First-principles data

Crystal	Symmetry	Case	Theory	Minimum optical phonon frequency ω_min at the Γ point (imaginary modes negative) [1/cm]
InAlAsSb	P3m1	+0.75% biaxial strain in the (10-10) plane	LDA	44.38
Ta3NbCN3	Cm	-	PET-OMAD-S (machine-learned potential)	81.84
Co2Ag2In3Al3	Pm, monoclinic	-	PET-OMat-S (machine-learned potential)	50.89
CdZnC2S6	R-3	-	PET-OMat-S (machine-learned potential)	-64.55